* cobalt antimony sulfide (space group P2$_{1}$3): r²SCAN+rVV10 G-modulus 96 GPa, Young's modulus E 229 GPa
* hafnium digermanide (space group P6$_{2}$22): r2SCAN G-modulus 95 GPa, Young's modulus E 227 GPa
* Ba2PdGe3 (space group Fmmm): r2SCAN G-modulus 31 GPa, Young's modulus E 79 GPa
* Sc$_{4}$CoRu (space group I422): r2SCAN G-modulus 23 GPa, Young's modulus E 63 GPa
* garnet-type La$_{3}$Sc$_{2}$Ga$_{3}$O$_{12}$: r2SCAN G-modulus 75 GPa, Young's modulus E 193 GPa
* ZrAuZn$_{2}$ (space group Cmcm): r2SCAN G-modulus 44 GPa, Young's modulus E 119 GPa
* Li6Hg3In (space group P21/m): r2SCAN G-modulus 18 GPa, Young's modulus E 47 GPa
* α-molybdenum monoboride: r2SCAN G-modulus 217 GPa, Young's modulus E 533 GPa; vs experimental value: Young's modulus = 345 GPa (α, 298 K)